First-principles data

- monoclinic Ga$_2$CuLiSeS$_3$ (space group Cm): TM (remark: doubtful: it includes the strain energy of another functional's geometry) mixing energy relative to LiCuGa$_2$Se$_4$ and LiCuGa$_2$S$_4$ in the I$\bar{4}$2m structure 3.182 meV/atom